At the r2SCAN+rVV10 level, CoNbSe4 in Pmn21 shows an avg. Bader vol. (Co) of 10.2 Å3, an avg. Bader vol. (Nb) of 12.9 Å3 and an avg. Bader vol. (Se) of 25.3 Å3.
According to r2SCAN, ThScZn2Ga2 in P-3m1 has an avg. Bader vol. (Th) of 25.6 Å3, an avg. Bader vol. (Sc) of 11.7 Å3, an avg. Bader vol. (Zn) of 18.1 Å3 and an avg. Bader vol. (Ga) of 21.6 Å3.
At the r2SCAN level, NaLi<sub>3</sub>Pa<sub>2</sub>Se<sub>6</sub> in C2/m shows an avg. Bader vol. (Na) of 9.2 Å3, an avg. Bader vol. (Li) of 4.2 Å3, an avg. Bader vol. (Pa) of 21.4 Å3 and an avg. Bader vol. (Se) of 37.6 Å3.
According to r2SCAN, Ti<sub>11</sub>Rh<sub>9</sub>Pt<sub>4</sub> in Cmmm has an avg. Bader vol. (Ti) of 9.5 Å3, an avg. Bader vol. (Rh) of 19.3 Å3 and an avg. Bader vol. (Pt) of 20.1 Å3.
At the r2SCAN level, Rb5TlF6 in C2/m shows an avg. Bader vol. (Rb) of 26.0 Å3, an avg. Bader vol. (Tl) of 30.4 Å3 and an avg. Bader vol. (F) of 17.6 Å3.
According to r2SCAN+U+rVV10, MnF<sub>5</sub> in Pnma has an avg. Bader vol. (Mn) of 5.9 Å3 and an avg. Bader vol. (F) of 14.2 Å3.
At the r2SCAN+U level, Li<sub>6</sub>V<sub>2</sub>OF<sub>11</sub> in P1 shows an avg. Bader vol. (Li) of 2.9 Å3, an avg. Bader vol. (V) of 7.2 Å3, an avg. Bader vol. (O) of 13.5 Å3 and an avg. Bader vol. (F) of 13.6 Å3.
According to r2SCAN, MnNiP<sub>6</sub> in C2/m has an avg. Bader vol. (Mn) of 10.0 Å3, an avg. Bader vol. (Ni) of 10.8 Å3 and an avg. Bader vol. (P) of 16.4 Å3.
At the r2SCAN+U level, RbPuBrCl<sub>3</sub> in C2/m shows an avg. Bader vol. (Rb) of 29.8 Å3, an avg. Bader vol. (Pu) of 20.7 Å3, an avg. Bader vol. (Br) of 37.6 Å3 and an avg. Bader vol. (Cl) of 33.7 Å3.
According to r2SCAN, PtZn<sub>2</sub> in Pnma has an avg. Bader vol. (Pt) of 19.6 Å3 and an avg. Bader vol. (Zn) of 11.5 Å3.
According to r2SCAN, Ca<sub>2</sub>Rh<sub>2</sub>AsP in Pmc2<sub>1</sub> has an avg. Bader vol. (Ca) of 13.5 Å3, an avg. Bader vol. (Rh) of 23.7 Å3, an avg. Bader vol. (As) of 25.4 Å3 and an avg. Bader vol. (P) of 20.4 Å3.
According to r2SCAN, Zr<sub>2</sub>TiGa in P4/mmm has an avg. Bader vol. (Zr) of 19.0 Å3, an avg. Bader vol. (Ti) of 15.8 Å3 and an avg. Bader vol. (Ga) of 24.4 Å3.
At the r2SCAN level, La<sub>4</sub>Si<sub>2</sub>Sb in I-42d shows an avg. Bader vol. (La) of 25.1 Å3, an avg. Bader vol. (Si) of 35.8 Å3 and an avg. Bader vol. (Sb) of 40.9 Å3.
According to r2SCAN+U, PuVF<sub>6</sub> in C2/m has an avg. Bader vol. (Pu) of 19.6 Å3, an avg. Bader vol. (V) of 7.8 Å3 and an avg. Bader vol. (F) of 16.8 Å3.
According to r2SCAN+rVV10, CH4MoN2O4 in P2/c has an avg. Bader vol. (Mo) of 9.4 Å3, an avg. Bader vol. (C) of 3.5 Å3, an avg. Bader vol. (O) of 15.5 Å3, an avg. Bader vol. (N) of 15.2 Å3 and an avg. Bader vol. (H) of 3.1 Å3.
At the r2SCAN level, Mn<sub>2</sub>Pd<sub>3</sub>In in Cmmm shows an avg. Bader vol. (Mn) of 11.8 Å3, an avg. Bader vol. (Pd) of 18.2 Å3 and an avg. Bader vol. (In) of 15.9 Å3.
According to r2SCAN, Fe<sub>5</sub>Co in P4/mmm has an avg. Bader vol. (Fe) of 11.5 Å3 and an avg. Bader vol. (Co) of 11.9 Å3.
According to r2SCAN+rVV10, NH4Li(NH3)4PNH2S3·NH3 in P-1 has an avg. Bader vol. (Li) of 3.2 Å3, an avg. Bader vol. (P) of 8.5 Å3, an avg. Bader vol. (N) of 17.6 Å3, an avg. Bader vol. (H) of 3.7 Å3 and an avg. Bader vol. (S) of 32.2 Å3.
At the r2SCAN+U level, 9R-BaMnO<sub>3</sub> shows an avg. Bader vol. (Ba) of 21.6 Å3, an avg. Bader vol. (Mn) of 6.6 Å3 and an avg. Bader vol. (O) of 12.2 Å3.
According to r2SCAN+rVV10, Cs<sub>2</sub>RbTlI<sub>4</sub> in P2/m has an avg. Bader vol. (Cs) of 41.8 Å3, an avg. Bader vol. (Rb) of 30.4 Å3, an avg. Bader vol. (Tl) of 35.9 Å3 and an avg. Bader vol. (I) of 60.7 Å3.
According to r2SCAN+U, Sr<sub>2</sub>NiSbO<sub>6</sub> in C2/m has an avg. Bader vol. (Sr) of 15.5 Å3, an avg. Bader vol. (Ni) of 7.7 Å3, an avg. Bader vol. (Sb) of 8.6 Å3 and an avg. Bader vol. (O) of 12.5 Å3.
According to r2SCAN+U, Cs<sub>7</sub>Fe<sub>4</sub>F<sub>15</sub> in P2<sub>1</sub>/c has an avg. Bader vol. (Cs) of 34.3 Å3, an avg. Bader vol. (Fe) of 9.6 Å3 and an avg. Bader vol. (F) of 15.3 Å3.
According to r2SCAN, Fe<sub>2</sub>CoP in I-4 has an avg. Bader vol. (Fe) of 10.3 Å3, an avg. Bader vol. (Co) of 10.7 Å3 and an avg. Bader vol. (P) of 13.5 Å3.
At the r2SCAN level, Sc<sub>7</sub>Ge<sub>2</sub>Te<sub>2</sub> in Imm2 shows an avg. Bader vol. (Sc) of 14.7 Å3, an avg. Bader vol. (Ge) of 34.2 Å3 and an avg. Bader vol. (Te) of 37.5 Å3.
At the r2SCAN+rVV10 level, Hg<sub>3</sub>Sb<sub>2</sub>Br<sub>2</sub> in P-1 shows an avg. Bader vol. (Hg) of 30.5 Å3, an avg. Bader vol. (Sb) of 31.9 Å3 and an avg. Bader vol. (Br) of 37.2 Å3.
At the r2SCAN level, LiHf2Al9 in P4/mmm shows an avg. Bader vol. (Li) of 3.3 Å3, an avg. Bader vol. (Hf) of 17.0 Å3 and an avg. Bader vol. (Al) of 17.8 Å3.
According to r2SCAN+U, MgCoF<sub>5</sub> in P2<sub>1</sub>/c has an avg. Bader vol. (Mg) of 4.7 Å3, an avg. Bader vol. (Co) of 7.3 Å3 and an avg. Bader vol. (F) of 14.1 Å3.
At the r2SCAN level, CeHfFe<sub>2</sub>H<sub>6</sub> in R-3m shows an avg. Bader vol. (Ce) of 18.7 Å3, an avg. Bader vol. (Hf) of 12.5 Å3, an avg. Bader vol. (Fe) of 14.3 Å3 and an avg. Bader vol. (H) of 5.7 Å3.
According to r2SCAN, CsScMo<sub>2</sub>O<sub>8</sub> in P-3m1 has an avg. Bader vol. (Cs) of 35.9 Å3, an avg. Bader vol. (Sc) of 8.4 Å3, an avg. Bader vol. (Mo) of 11.6 Å3 and an avg. Bader vol. (O) of 18.9 Å3.
According to r2SCAN, Sr<sub>2</sub>NF in I4<sub>1</sub>/amd has an avg. Bader vol. (Sr) of 18.6 Å3, an avg. Bader vol. (N) of 22.2 Å3 and an avg. Bader vol. (F) of 16.4 Å3.
At the r2SCAN level, La<sub>3</sub>PdIn<sub>11</sub> in P4/mmm shows an avg. Bader vol. (La) of 23.6 Å3, an avg. Bader vol. (Pd) of 21.9 Å3 and an avg. Bader vol. (In) of 27.0 Å3.
At the r2SCAN level, La<sub>9</sub>InAl<sub>2</sub> in P4/mmm shows an avg. Bader vol. (La) of 29.5 Å3, an avg. Bader vol. (In) of 40.3 Å3 and an avg. Bader vol. (Al) of 36.7 Å3.